{"compound": "regular Si-N bond at the nitrogen-treated SiO2/4H-SiC interface, polar faces", "system": "0.3 Å into the amorphous SiO2 from interface 1, the Si face, (0001), of 4H-SiC against nitrided SiO2, total charge 0, reaction: Si-N + NH3 → Si-NH2 + H-N", "method": "HISS", "remark": "one path at one site in one model; more than one step, with one saddle converged; not checked against measurements", "TS energy referenced to the separated reactants, neutral site and gas-phase NH3 [eV]": 3.41}